Simulation summary

Calculations on HfCl4 adsorbed on a full inhibitor layer of diethyl sulfide (bound by Et2S → C2H5S* + C2H5*; 2.7 per nm²), less one molecule per cell, on clean W(110) (supercell area of 1.48 nm²) with transition-state theory on r²SCAN+rVV10 (remark: not checked against measurements; with estimated vibrations) yield a Arrhenius activation energy of molecular desorption (250 °C) of 2.34 eV, a log10 of the prefactor of molecular desorption in s⁻¹ (250 °C) of 18.3, a log10 of the rate constant of molecular desorption in s⁻¹ (150 °C) of -9.5, a log10 of the rate constant of molecular desorption in s⁻¹ (250 °C) of -4.2 and a log10 of the rate constant of molecular desorption in s⁻¹ (350 °C) of -0.6.